Calculated properties

TiSrN2 (P4/nmm) by r²SCAN shifted to the HSE06 gap -> calculated absorption threshold measured from the band-gap energy 0.00 eV, direct-transition absorption onset at α = 10 × 10⁴ cm⁻¹ 3.30 eV, direct optical absorption coefficient α at λ = 589 nm 8.6 per μm, photovoltaic efficiency limit of a 0.5 μm film from direct optical transitions 23.6 %
CuBa2TeS5 (Cmc21) by r²SCAN+rVV10 shifted to the HSE06 gap -> calculated absorption threshold measured from the band-gap energy 0.26 eV, direct-transition absorption onset at α = 10 × 10⁴ cm⁻¹ 1.39 eV, direct optical absorption coefficient α at λ = 589 nm 13 per μm, photovoltaic efficiency limit of a 0.5 μm film from direct optical transitions 25.5 %
Ca8AsP3Br4 (R-3m) by r²SCAN+rVV10 shifted to the HSE06 gap -> calculated absorption threshold measured from the band-gap energy 0.34 eV, direct-transition absorption onset at α = 10 × 10⁴ cm⁻¹ 2.85 eV, direct optical absorption coefficient α at λ = 589 nm 0.00 per μm, photovoltaic efficiency limit of a 0.5 μm film from direct optical transitions 11.2 %
HgMgSe2 (Cm) by r²SCAN+rVV10 shifted to the HSE06 gap -> calculated absorption threshold measured from the band-gap energy 0.13 eV, direct-transition absorption onset at α = 10 × 10⁴ cm⁻¹ 2.63 eV, direct optical absorption coefficient α at λ = 589 nm 4.9 per μm, photovoltaic efficiency limit of a 0.5 μm film from direct optical transitions 26.4 %
PuCs2I2Cl4 (I4/mmm) by r²SCAN+rVV10 shifted to the HSE06 gap -> calculated absorption threshold measured from the band-gap energy 0.76 eV, direct-transition absorption onset at α = 10 × 10⁴ cm⁻¹ 3.17 eV, direct optical absorption coefficient α at λ = 589 nm 0.00 per μm, photovoltaic efficiency limit of a 0.5 μm film from direct optical transitions 6.3 %
Sc2YCs3Se6 (C2/m) by r²SCAN+rVV10 shifted to the HSE06 gap -> calculated absorption threshold measured from the band-gap energy 0.84 eV, direct-transition absorption onset at α = 10 × 10⁴ cm⁻¹ 3.25 eV, direct optical absorption coefficient α at λ = 589 nm 0.00 per μm, photovoltaic efficiency limit of a 0.5 μm film from direct optical transitions 2.3 %
AuAsS4 (P-1) by r²SCAN+rVV10 shifted to the HSE06 gap -> calculated absorption threshold measured from the band-gap energy 0.43 eV, direct-transition absorption onset at α = 10 × 10⁴ cm⁻¹ 2.85 eV, direct optical absorption coefficient α at λ = 589 nm 0.00 per μm, photovoltaic efficiency limit of a 0.5 μm film from direct optical transitions 12.9 %
Bi2Sn2KCs (P3m1) by r²SCAN+rVV10 shifted to the HSE06 gap -> calculated absorption threshold measured from the band-gap energy 0.10 eV, direct-transition absorption onset at α = 10 × 10⁴ cm⁻¹ 1.40 eV, direct optical absorption coefficient α at λ = 589 nm 34 per μm, photovoltaic efficiency limit of a 0.5 μm film from direct optical transitions 1.0 %
UInSr2S6 (R3) by r²SCAN+rVV10 shifted to the HSE06 gap -> calculated absorption threshold measured from the band-gap energy 0.55 eV, direct-transition absorption onset at α = 10 × 10⁴ cm⁻¹ 3.45 eV, direct optical absorption coefficient α at λ = 589 nm 0.00 per μm, photovoltaic efficiency limit of a 0.5 μm film from direct optical transitions 4.3 %
SrCa2Te3 (Immm) by r²SCAN shifted to the HSE06 gap with spin–orbit coupling -> calculated absorption threshold measured from the band-gap energy 1.01 eV, direct-transition absorption onset at α = 10 × 10⁴ cm⁻¹ 3.36 eV, direct optical absorption coefficient α at λ = 589 nm 0.00 per μm, photovoltaic efficiency limit of a 0.5 μm film from direct optical transitions 2.5 %
TaAcS4 (I41/amd) by r²SCAN+rVV10 shifted to the HSE06 gap -> calculated absorption threshold measured from the band-gap energy 0.46 eV, direct-transition absorption onset at α = 10 × 10⁴ cm⁻¹ 3.56 eV, direct optical absorption coefficient α at λ = 589 nm 0.00 per μm, photovoltaic efficiency limit of a 0.5 μm film from direct optical transitions 2.9 %
AcFeN3 (C2/m) by r²SCAN shifted to the HSE06 gap -> calculated absorption threshold measured from the band-gap energy 0.04 eV, direct-transition absorption onset at α = 10 × 10⁴ cm⁻¹ 2.40 eV, direct optical absorption coefficient α at λ = 589 nm 3.1 per μm, photovoltaic efficiency limit of a 0.5 μm film from direct optical transitions 21.0 %
Mg2TeS4 (Fdd2) by r²SCAN shifted to the HSE06 gap -> calculated absorption threshold measured from the band-gap energy 0.28 eV, direct-transition absorption onset at α = 10 × 10⁴ cm⁻¹ 2.16 eV, direct optical absorption coefficient α at λ = 589 nm 6.6 per μm, photovoltaic efficiency limit of a 0.5 μm film from direct optical transitions 19.4 %
Rb3Na2RhF9 (P-3m1) by r²SCAN shifted to the HSE06 gap -> calculated absorption threshold measured from the band-gap energy 0.01 eV, direct-transition absorption onset at α = 10 × 10⁴ cm⁻¹ 5.00 eV, direct optical absorption coefficient α at λ = 589 nm 1.1 per μm, photovoltaic efficiency limit of a 0.5 μm film from direct optical transitions 18.8 %
PuLa3Tl4S8 (R-3m) by r²SCAN+rVV10 shifted to the HSE06 gap -> calculated absorption threshold measured from the band-gap energy 0.45 eV, direct-transition absorption onset at α = 10 × 10⁴ cm⁻¹ 4.25 eV, direct optical absorption coefficient α at λ = 589 nm 0.00 per μm, photovoltaic efficiency limit of a 0.5 μm film from direct optical transitions 2.3 %
PaDySe4 (C2/m) by r²SCAN+rVV10 shifted to the HSE06 gap (remark: 4f levels left out) -> calculated absorption threshold measured from the band-gap energy 0.35 eV, direct-transition absorption onset at α = 10 × 10⁴ cm⁻¹ 2.75 eV, direct optical absorption coefficient α at λ = 589 nm 0.027 per μm, photovoltaic efficiency limit of a 0.5 μm film from direct optical transitions 15.1 %